First-principles data

Formula; System; Method; Remark; Ta 4f7/2 relative binding energy (substrate line set to zero) [eV]
clean, distorted cubic TaN(100) surface; "surface Ta atom (bonded to 5 N, and to C of the adsorbate; 0.5 Å below the adsorbate-free surface's top heavy atom; one of 2 alike) beside intact adsorbed Ru(EtCp)2, adsorbed at a surface density of 0.65 × 10¹⁴ per cm²"; PBEsol ΔSCF on r2SCAN+rVV10 geometries; "its lab check passed, but had no case like this; the thin slab distorts; the surface is metastable, as it has a lower form; a lower magnetic state wasn't used; partly dissociated, with a bond stretched by over 18%; the slab is probably too thin, so it may be 0.4 eV off; a bond of the surface opens"; -0.18